Calculated properties

| formula | symmetry | system | method | remark | result |
|---|---|---|---|---|---|
| amorphous In-Ga oxide (In:Ga = 1:2) | - | O atom (bonded to 2 In and 2 Ga; 2.30 Å from the defect) at an O vacancy holding one H (charge +1; as H on metal; the missing O was bonded to 2 In and 1 Ga; nearest metals Ga at 1.9 Å, In at 2.2 Å, In at 2.4 Å, Ga at 3.0 Å and Ga at 3.4 Å) | HSE06 on r2SCAN geometries | such values missed their lab check; a learned potential made the glass | quadrupole coupling C_Q of ¹⁷O 3.03 MHz |
| one carbon atom incorporated on the silicon sublattice of NiSi at 3.3 Å below the Ni/Si-terminated (010) face | - | axis convention b < a < c | rev-vdW-DF2 | this method missed its lab check on pure metals | substitution energy (C taken from gaseous CH4 minus 2 H2, Si returned to solid Si) 4.13 eV; segregation energy (from the like site 5.0 Å deep, negative if this site is favored) 0.02 eV |
| CH3N(CH)CCH(ads) → CH3NCCH(ads) + CH(ads) on mixed-terminated (Al/Co) CoAl(110) | - | - | harmonic transition-state theory on RPBE//rev-vdW-DF2 | - | log10 of the forward rate constant in s⁻¹ (200 °C) 6.9; log10 of the forward rate constant in s⁻¹ (300 °C) 7.9; log10 of the forward rate constant in s⁻¹ (400 °C) 8.7; log10 of the backward rate constant in s⁻¹ (300 °C, per site at unit coverages) 6.7 |
| am-InGaZnO4 | - | Ga atom (bonded to 4 O; 2.82 Å from the defect) at an O vacancy (charge +2; the missing O was bonded to 1 In and 2 Zn; nearest metals In at 2.2 Å, Zn at 2.4 Å, Zn at 2.5 Å, Ga at 2.7 Å and Ga at 2.8 Å) | LAK on r2SCAN geometries | such values missed their lab check; a learned potential made the glass | quadrupole coupling C_Q of ⁷¹Ga 16.9 MHz |
| cyclo[CCH2CH2CHCCHCH2CH]* → cyclo[CCCH2CH2CCHCH2CH]* + H* on Ir(111) | - | - | rev-vdW-DF2 | - | C-H distance in the transition state (breaking bond) 1.46 Å; magnitude of the transition state's imaginary frequency (rigid slab) 726 cm-1; net Bader charge on the adsorbate in the transition state -0.44 e; zero-point correction to the forward barrier -0.10 eV |
| rock salt-type Al0.75Sc0.25N:In (8.33% of cations) | - | fully relaxed, single Al32Sc12In4N48 SQS | r2SCAN+rVV10 | not checked against measurements | lattice constant a 4.228 Å |
| zinc-blende indium monophosphide | - | O_i center, charge state 0, defect concentration 1×10²⁰ cm⁻³, T = 300 K, within the RTA | PBEsol (partly with r2SCAN force constants) + T-matrix and Boltzmann transport | the same calculation in r2SCAN missed its lab check; rough, as an atom is too loosely held to be harmonic | phonon frequency (below which 50% of the heat is carried) 1.2 THz; phonon mean free path (below which 50% of the heat is carried) 170 nm |
| I atom adsorbed on the Si/Ti-terminated (0001) surface of Ti5Si3 | - | - | rev-vdW-DF2 | this method missed its lab check; the program warned about an electronic state | adsorption energy (negative if bound) -4.08 eV; formation energy (against HI(g) and H2(g)) -2.96 eV |
| one Ti atom on suspended single-layer 1T-PtSe2 with a closest-spaced pair of V_Se, one per face | - | at its adsorption site | r2SCAN+rVV10 | - | Bader charge of Ti 1.51 e; Hirshfeld moment of Ti 0.00 μB; net spin moment 0 μB; shortest Ti-Pt distance 2.38 Å |
| gaseous Ag(dmae) | - | name: (2-dimethylaminoethoxo)silver | ωB97M-V without VV10//ωB97X-D3(BJ) | not checked against measurements | mean static electronic polarizability 13.3 Å³ |
| am-Ga2O3 | - | Ga atom (neighbours O at 1.84, 1.85, 1.85 and 1.91 Å; nearest metal Ga at 2.91 Å; 6.9 Å from the defect) at an O vacancy holding one H (charge 0; as H on metal; the missing O was bonded to 3 Ga; nearest metals Ga at 1.8 Å, Ga at 1.8 Å, Ga at 1.9 Å, Ga at 3.1 Å and Ga at 3.7 Å) | LAK on r2SCAN geometries | a learned potential made the glass; this form is never the stable one in HSE06 | net s spin on the atom (in its PAW sphere) 0.003 electrons; net p spin on the atom (in its PAW sphere) 0.003 electrons; net d spin on the atom (in its PAW sphere) 0.001 electrons |
| IrAl | Pm-3m, cubic | random distribution of aluminum vacancies, 2.8 defects per 100 lattice sites, i.e. 6% of the Al sublattice | LDA on PBEsol geometries | - | density of states at the Fermi level 0.099 states/(eV atom) |
| Ni/1T-TiS2 monolayer with one upper-face S monovacancy (one Ni atom, no substrate) | - | - | RPBE on r2SCAN+rVV10 geometries | the same calculation in r2SCAN+rVV10 missed its lab check | binding energy (at its deepest site, against the free atom, positive if bound) 4.04 eV; energy relative to the free atom (at the transition state for passing through) -2.38 eV; energy relative to an adatom on the pristine sheet (at its deepest site) -0.05 eV; energy relative to an adatom on the pristine sheet (at the transition state for passing through) 1.62 eV |
| elementary step W(CO)2* + * → W(CO)* + CO* on tetragonal WSi2(112) with Si termination | - | - | r2SCAN+rVV10//rev-vdW-DF2 | this method puts whole depositions too far uphill | reaction energy (each species adsorbed separately) 1.50 eV |
| reactant complex of the gas-phase silylation Ni(tmeda)Cl2 + Si2H6 → Ni(tmeda)(SiH3)Cl + SiH3Cl | - | triplet; tmeda: tetramethylethylenediamine | r2SCAN-D4//ωB97X-D3(BJ) (ωB97X-V for some structures) | not checked against measurements | enthalpy at 298 K relative to the separated reactants -20.2 kJ/mol |
| wet chemical oxidation of the Ga-Sb bond in GaSb (cluster model GaCl2(H2O)-SbH2) by aqueous Br2 | - | microsolvated by 3 additional H2O, c(etchant) = 1 mol/L, oxidation in multiple steps | ωB97M-V/C-PCM//B3LYP-D4 | this method missed its lab check; no saddle was found, so a constrained structure stands in for it; includes the metal's uptake of water; the metal may hold too few waters | Gibbs energy of the second transition state relative to the separated reactants (Sb-Br forms, 25 °C) -122.2 kJ/mol |
| Si(100)-(2×1) with H-Si-Si-H surface dimers (one H per dimer atom) | - | full inhibitor layer of butanal (bound by butanal + H* → C4H9O*), A = 1.18 nm², θ = 6.8 molecules nm⁻² | rev-vdW-DF2//r2SCAN+rVV10 | r2SCAN+rVV10 missed its lab check on layers' densities and losses; this layer may not form | mean reaction energy per molecule -1.71 eV; reaction energy of putting back the most weakly held molecule -1.55 eV |
| isolated NH3 molecule on unsupported graphene with a V_10 pore (two fused hexagons removed) terminated by 8 H atoms, one per edge atom | - | at the top of the permeation barrier | r2SCAN+rVV10 | - | shortest distance from the molecule's H to the sheet's C 2.51 Å; longest N-H bond length in the molecule 1.015 Å; widening of the opening (mean in-plane move of the nearest atoms away from the guest) 0.11 Å; largest displacement of an atom of the sheet 1.12 Å; deformation energy of the sheet 0.18 eV; net spin moment 0.00 μB |
| tantalum monoarsenide | I4_1md, tetragonal | freestanding 1.01-nm-diameter nanowire oriented along the [100] direction, wire stoichiometry Ta8As8, 16 atoms in the 1D unit cell, temperature 300 K, axial current flow | r²SCAN | not checked against measurements; partly reconstructed from the ideal cut | ballistic conductance 2.62 G₀; ballistic conductance per cross-sectional area 0.252 ×10¹⁵ S/m²; ratio to the bulk's ballistic conductance per area 6.17; ratio to the bulk's conductivity (at the same constant relaxation time) 2.88 |
| gallium(III) antimonide | F-43m, cubic | tellurium on an antimony site at a coherent twin boundary (CTB) on (111), twinned by rotation, not reflection, net charge +1 | r²SCAN | - | Bader charge of Te (on the site nearest the fault plane) -0.56 e; distance from Te to its nearest atom (on the site nearest the fault plane) 2.763 Å; Bader charge of Te (far from the fault) -0.55 e; distance from Te to its nearest atom (far from the fault) 2.762 Å |
| palladium | Fm-3m, cubic | Cl–vacancy complex | RPBE on rescaled r2SCAN geometries | not checked against measurements; run without spin, though r2SCAN would give the crystal moments | log10 of the vacancies per host atom needed to trap half of the Cl (100 °C) -40.3; log10 of the vacancies per host atom needed to trap half of the Cl (400 °C) -23.3; log10 of the vacancies per host atom needed to trap half of the Cl (800 °C) -15.4 |
| F-transfer step from adsorbed AlHF to the Ru(0001) surface, AlHF* → AlH* + F* | - | - | rev-vdW-DF2 | this method puts whole depositions too far uphill | reaction energy (each species adsorbed separately) 1.75 eV |
| 4H-carborundum | - | Ge diffusing interstitially, path: the lowest for long-range travel within one plane, charge 0 | HSE06 | a rival form or path lies close; not checked against measurements | lowest principal value of the saddle's elastic dipole less the ground state's orientation average (positive if it expands the crystal) -20.8 eV; middle principal value of the saddle's elastic dipole less the ground state's orientation average (positive if it expands the crystal) -2.9 eV; highest principal value of the saddle's elastic dipole less the ground state's orientation average (positive if it expands the crystal) 7.1 eV |
| N2 adsorbed on Mo(110) precovered with 5.3 CN per nm² | - | 1.12 nm² cell | RPBE//rev-vdW-DF2 | the same calculation in rev-vdW-DF2 missed its lab check on clean surfaces | adsorption energy (negative if bound) 0.17 eV; change in adsorption energy from the clean surface (positive if weaker) 0.95 eV |
| wurtzite GaN alloyed with Sc at 41.7% of cation sites, where Sc-containing and Sc-free basal cation planes alternate | - | unstrained single-domain Ga28Sc20N48 supercell | LDA | the same calculation in r2SCAN+rVV10 missed its lab check | piezoelectric constant d33 11.8 pm/V; piezoelectric constant d31 -4.7 pm/V; piezoelectric constant d15 -5.5 pm/V; piezoelectric constant d33,f of a clamped film (along c) 6.64 pm/V |
| the reaction SiH3SiH2* → SiH3* + SiH2* on Si-terminated C49-TiSi2(021) (axes a < c < b) | - | - | rev-vdW-DF2 | not checked against measurements | reaction energy (each species adsorbed separately) -0.47 eV |
| the reactant complex of the gas-phase silylation AlCl3 + SiHCl3 → Al(SiCl3)Cl2 + HCl | - | singlet | PW6B95-D3(BJ)//ωB97X-D3(BJ) | not checked against measurements | enthalpy at 298 K relative to the separated reactants -39.0 kJ/mol |
| isolated system of one neutral scandium atom and one neutral arsenic atom | - | ΔE = E_pair − ΣE_atom, lowest electronic state identified | scalar-relativistic ωB97M-V | not checked against measurements | interaction energy (0.6 Å apart) 678.0 eV; interaction energy (0.7 Å apart) 410.2 eV; interaction energy (0.8 Å apart) 262.7 eV; interaction energy (0.9 Å apart) 171.1 eV; interaction energy (1 Å apart) 111.2 eV; interaction energy (1.1 Å apart) 72.23 eV |
| amorphous 1:2:1 indium-gallium-zinc oxide | - | O atom (of a hydroxyl; neighbours Ga at 1.85 Å (which has 4 O), Zn at 1.95 Å (4 O); H at 1.008 Å; 1.01 Å from the defect) at interstitial H (charge -1; as a hydroxyl; nearest metals Zn at 2.4 Å, Ga at 2.5 Å, Zn at 2.6 Å, Ga at 2.7 Å and Zn at 2.7 Å) | LAK ΔSCF on r2SCAN geometries | a learned potential made the glass; it may ionize in a larger cell; metals trap two of the electrons, and in HSE06 such forms are almost never as stable as charge +1; without the cell's charged background, about 0.2 eV higher per unit of positive charge | core-level O 1s binding-energy shift (relative to its element's mean in the defect-free film) 0.43 eV |
| layered hexagonal (held flat) Al0.75Sc0.25N with Gd on 16.7% of the cation sites | - | stress-free, one quasi-random Al28Sc12Gd8N48 cell | r2SCAN+rVV10 | - | volume per cation site 23.97 Å³; c/a ratio 1.274 |
| clean RuAl(110) | - | surface Al atom (bonded to 6 Ru and 2 Al, and to Si of the adsorbate; 0.2 Å above the adsorbate-free surface's top heavy atom) beside reacted SiH3(NiPr2) (split into C6H15NSi (on Al and Ru) and 2 × H (on Ru)), surface coverage 1.00 nm⁻² | PBEsol ΔSCF on r2SCAN+rVV10 geometries | its lab check passed, but had no case like this; its calibration, in a metal, may not carry over; other products may be lower | core-level Al 2p3/2 binding energy (from the Fermi level, calibrated to one measured line) 72.34 eV |
| orthorhombic Pca2_1 Hf0.5Zr0.5O2 doped with Ge on 3.12% of the cation sites, with uncompensated vacancies on 1.56% of the O sites | - | σ = 0, one Zr16Hf15GeO63 SQS supercell, coherent polarization reversal with polar/spacer layer exchange | r²SCAN | not checked against measurements; another path to the same state is lower | switching barrier 73.0 meV per formula unit |